{"compound": "ordered MoS₀.₅Se₁.₅", "space_group": "P3m1", "system": "biaxially strained by +2% in the (0001) plane, cell otherwise fixed", "method": "r2SCAN+D3(BJ)", "mean distance to the nearest neighbour [Å]": 2.502, "shortest distance from S to its first shell of neighbours [Å]": 2.434, "longest distance from S to its first shell of neighbours [Å]": 2.434}
{"compound": "ZrPtSi", "space_group": "Pnma", "system": "on the lattice of TiPtSi", "method": "GGA-PBE", "mean distance to the nearest neighbour [Å]": 2.510, "mean distance from the Zr site to its 15 nearest neighbours [Å]": 2.967}
{"compound": "Al₃As₂Sb", "space_group": "Cm", "system": "biaxially strained by +3% in the (001) plane, cell otherwise fixed", "method": "r²SCAN", "mean distance to the nearest neighbour [Å]": 2.535, "shortest distance from Sb to its first shell of neighbours [Å]": 2.674, "longest distance from Sb to its first shell of neighbours [Å]": 2.697}
{"compound": "MoW3Se8", "system": "sheet, +3% biaxial strain in its plane", "method": "r²SCAN", "mean distance to the nearest neighbour [Å]": 2.555, "height between the outermost atoms [Å]": 3.256, "shortest distance from Se to its first shell of neighbours [Å]": 2.553, "longest distance from Se to its first shell of neighbours [Å]": 2.562}
{"compound": "ordered Pt₂Ge₁.₅Si₁.₅", "space_group": "P-6m2", "system": "in the unit cell of Pt₄Sn₃Si₃", "method": "GGA-PBE", "mean distance to the nearest neighbour [Å]": 2.617, "mean distance from the Ge site to its first shell of neighbours [Å]": 2.694}
{"compound": "Pb₂ScNbO₆", "space_group": "Amm2", "system": "in the unit cell of Pb₂InNbO₆", "method": "GGA-PBEsol", "mean distance to the nearest neighbour [Å]": 2.033, "mean distance from the Sc site to its 6 nearest neighbours [Å]": 2.129}
{"compound": "NiAs₂", "space_group": "Pa-3", "system": "in the unit cell of PtAs₂", "method": "GGA-PBE", "mean distance to the nearest neighbour [Å]": 2.521, "mean distance from the Ni site to its 6 nearest neighbours [Å]": 2.521}
{"compound": "ordered Ga₀.₇₅Al₀.₂₅P", "space_group": "Pmm2", "system": "applied [100]–[010] shear of +3.38%", "method": "GGA-PBEsol", "mean distance to the nearest neighbour [Å]": 2.356, "shortest distance from P to its first shell of neighbours [Å]": 2.354, "longest distance from P to its first shell of neighbours [Å]": 2.365}
{"compound": "FePtGe2", "space_group": "P21", "system": "+2.4% biaxial strain in the (001) plane, other dimensions held", "method": "GGA-PBE", "mean distance to the nearest neighbour [Å]": 2.454, "shortest distance from Fe to its first shell of neighbours [Å]": 2.427, "longest distance from Fe to its first shell of neighbours [Å]": 2.807}
{"compound": "SiO₂", "space_group": "Pna2₁", "system": "applied [100]–[010] shear of +2.25%", "method": "GGA-PBE", "mean distance to the nearest neighbour [Å]": 1.626, "shortest distance from Si to its first shell of neighbours [Å]": 1.625, "longest distance from Si to its first shell of neighbours [Å]": 1.628}
{"compound": "TiSiO4", "space_group": "F-43m", "system": "+3.6% shear strain between [110] and [001]", "method": "GGA-PBE", "mean distance to the nearest neighbour [Å]": 1.659, "shortest distance from Si to its first shell of neighbours [Å]": 1.631, "longest distance from Si to its first shell of neighbours [Å]": 1.634}
{"compound": "TiSi", "space_group": "Cmmm", "system": "biaxially strained by +2% in the (001) plane, cell otherwise fixed", "method": "GGA-PBE", "mean distance to the nearest neighbour [Å]": 2.665, "shortest distance from Ti to its first shell of neighbours [Å]": 2.665, "longest distance from Ti to its first shell of neighbours [Å]": 2.861}
{"compound": "RuCo₃Ag₂", "space_group": "Pmmm", "system": "in the unit cell of RuCo₃Ni₂", "method": "GGA-PBEsol", "mean distance to the nearest neighbour [Å]": 2.315, "mean distance from the Ag site to its 12 nearest neighbours [Å]": 2.531}
{"compound": "FeS", "system": "two-dimensional (2D) nanosheet, in the unit cell of FeSe", "method": "GGA-PBEsol", "remark": "doubtful", "mean distance to the nearest neighbour [Å]": 2.166, "height between the outermost atoms [Å]": 2.372, "mean distance from the S site to its 4 nearest neighbours [Å]": 2.166}
{"compound": "ZrNb₄VN₆", "space_group": "P3m1", "system": "in the unit cell of RuNb₄VN₆", "method": "GGA-PBEsol", "mean distance to the nearest neighbour [Å]": 2.145, "mean distance from the Zr site to its 6 nearest neighbours [Å]": 2.221}
{"compound": "Ga₂AlAs₃", "space_group": "Imm2", "system": "+1.6% strain along the [010] axis, no transverse cell relaxation", "method": "GGA-PBEsol", "mean distance to the nearest neighbour [Å]": 2.470, "shortest distance from As to its first shell of neighbours [Å]": 2.465, "longest distance from As to its first shell of neighbours [Å]": 2.486}
{"compound": "Ge3N4", "space_group": "P31c", "system": "+1% biaxial strain in the (0001) plane, other dimensions held", "method": "LDA", "mean distance to the nearest neighbour [Å]": 1.830, "shortest distance from N to its first shell of neighbours [Å]": 1.824, "longest distance from N to its first shell of neighbours [Å]": 1.847}
{"compound": "MnRuPtPd", "space_group": "Pmmm", "system": "in the unit cell of MnFePtPd", "method": "GGA-PBE", "remark": "doubtful", "mean distance to the nearest neighbour [Å]": 2.698, "mean distance from the Ru site to its 12 nearest neighbours [Å]": 2.738}
{"compound": "KLaTi₂O₆", "space_group": "Amm2", "system": "applied [001]–[100] shear of +2.4%", "method": "GGA-PBE", "mean distance to the nearest neighbour [Å]": 2.053, "shortest distance from Ti to its first shell of neighbours [Å]": 1.875, "longest distance from Ti to its first shell of neighbours [Å]": 2.095}
{"compound": "Pb₂ZnS₂Se", "space_group": "P3m1", "system": "in the unit cell of Pb₂SnS₂Se", "method": "GGA-PBE", "mean distance to the nearest neighbour [Å]": 2.751, "mean distance from the Zn site to its 6 nearest neighbours [Å]": 2.899}
{"compound": "TiGeSi", "space_group": "Fdd2", "system": "+2.4% shear strain between [100] and [001]", "method": "LDA", "mean distance to the nearest neighbour [Å]": 2.545, "shortest distance from Ge to its first shell of neighbours [Å]": 2.546, "longest distance from Ge to its first shell of neighbours [Å]": 2.815}
{"compound": "B2 W₀.₅Mo₀.₅", "system": "-4.5% strain along the [111] axis, no transverse cell relaxation", "method": "GGA-PBEsol", "mean distance to the nearest neighbour [Å]": 2.600, "shortest distance from Mo to its first shell of neighbours [Å]": 2.600, "longest distance from Mo to its first shell of neighbours [Å]": 2.709}
{"compound": "Lu₆ZnInC₂", "space_group": "P4/mmm", "system": "applied [001]–[110] shear of +1.5%", "method": "GGA-PBEsol", "mean distance to the nearest neighbour [Å]": 2.542, "shortest distance from In to its first shell of neighbours [Å]": 3.323, "longest distance from In to its first shell of neighbours [Å]": 3.357}
{"compound": "TlGa₂P₃", "space_group": "I-4m2", "system": "in the unit cell of TlIn₂P₃", "method": "GGA-PBE", "mean distance to the nearest neighbour [Å]": 2.570, "mean distance from the Ga site to its 4 nearest neighbours [Å]": 2.541}
{"compound": "Li₂MnCl₄", "space_group": "Fmmm", "system": "biaxially strained by +3% in the (001) plane, cell otherwise fixed", "method": "GGA-PBE", "mean distance to the nearest neighbour [Å]": 2.539, "shortest distance from Li to its first shell of neighbours [Å]": 2.619, "longest distance from Li to its first shell of neighbours [Å]": 2.653}
{"compound": "ScHf₃", "space_group": "P6₃/mmc", "system": "+1.6% strain along the [0001] axis, no transverse cell relaxation", "method": "GGA-PBE", "mean distance to the nearest neighbour [Å]": 3.165, "shortest distance from Sc to its first shell of neighbours [Å]": 3.169, "longest distance from Sc to its first shell of neighbours [Å]": 3.219}
{"compound": "Pt2Hg2O7", "space_group": "Fd-3m", "system": "on the lattice of Ru2Hg2O7", "method": "GGA-PBE", "mean distance to the nearest neighbour [Å]": 2.053, "mean distance from the Pt site to its 6 nearest neighbours [Å]": 1.988}
{"compound": "LiBa₂ReO₆", "space_group": "Fm-3m", "system": "in the unit cell of LiSr₂ReO₆", "method": "r²SCAN", "mean distance to the nearest neighbour [Å]": 2.067, "mean distance from the Ba site to its 12 nearest neighbours [Å]": 2.776}
{"compound": "Ti4Si3Ge", "space_group": "Cmmm", "system": "+1.2% shear strain between [010] and [001]", "method": "LDA", "mean distance to the nearest neighbour [Å]": 2.587, "shortest distance from Si to its first shell of neighbours [Å]": 2.560, "longest distance from Si to its first shell of neighbours [Å]": 2.840}
{"compound": "NbN", "space_group": "I4₁md", "system": "biaxially strained by +2% in the (100) plane, cell otherwise fixed", "method": "GGA-PBE", "mean distance to the nearest neighbour [Å]": 2.248, "shortest distance from N to its first shell of neighbours [Å]": 2.247, "longest distance from N to its first shell of neighbours [Å]": 2.318}
{"compound": "bcc Fe", "space_group": "Im-3m", "system": "biaxially strained by +4.5% in the (111) plane, cell otherwise fixed", "method": "GGA-PBEsol", "mean distance to the nearest neighbour [Å]": 2.411, "shortest distance from Fe to its first shell of neighbours [Å]": 2.411, "longest distance from Fe to its first shell of neighbours [Å]": 2.508}
{"compound": "Hf9W4S", "space_group": "P63/mmc", "system": "+2% biaxial strain in the (0001) plane, other dimensions held", "method": "GGA-PBEsol", "mean distance to the nearest neighbour [Å]": 2.742, "shortest distance from Hf to its first shell of neighbours [Å]": 2.682, "longest distance from Hf to its first shell of neighbours [Å]": 3.286}